Q: What does r²SCAN ΔSCF on r²SCAN+rVV10 geometries give for a surface W atom (bonded to 10 W, and to C of the adsorbate; level with the adsorbate-free surface's top heavy atom; one of 2 alike) beside the adsorbed product of the step Ru(dmbd)(CO)3 → Ru(dmbd)(CO)2* + CO* (dmbd = 2,3-dimethylbutadiene) on clean W(110) surface (at a coverage of 0.88/nm²) (remark: its lab check passed, but had no case like this; the product may have lower forms)?
A: The tungsten 4f7/2 electron binding energy below the Fermi level after calibration against a single experimental peak is 30.98 eV, the W 4f7/2 binding energy shift relative to the substrate peak is -0.41 eV, the W 4f7/2 core-level shift excluding final-state screening, relative to the same line of the substrate is -0.35 eV and the final-state (screening) contribution to the W 4f7/2 binding energy shift from the substrate line is -0.06 eV.

Q: What does rev-vdW-DF2 on r²SCAN+rVV10 geometries give for the reaction Si-H + H2O → Si-OH + H2 of one molecule with one Si-H bond in hydrogenated amorphous silicon carbonitride (SiCN:H) with 39% H (modelled as Si36N22C28H54) (at one 1.49 Å bond picked as typical, with the attacked Si bonded to 1 H, 1 N and 2 C, and the leaving H to 1 Si) (remark: barely checked against measurements; the glass is a bond-switching model; probably about 0.2 eV too low, to judge by coupled cluster on molecules)?
A: The relative TS energy ΔETS (w.r.t. the gas-phase reactant and guest-free glass) is 1.49 eV and the barrier to reaction from the molecule's energetically most favourable state beside the bond is 2.08 eV.

Q: What does RPBE give for the SiH2/CoSi2(111) adsorption system, bare substrate with Si-Co-Si trilayer termination (molecularly adsorbed at 0.91 per nm²) (remark: not checked against measurements)?
A: The ΔE_ads (negative means binding) is -3.08 eV.

Task: estimate the PBEsol at r²SCAN's lattice result for C on N's site next to O on N's site in beta-Si3N4 [P63/m] (charge 0, Cs symmetry).
Answer: average distance between the defect C atom and 3 neighboring Si atoms 1.745 Å and average distance between the defect O atom and 2 neighboring Si atoms 1.763 Å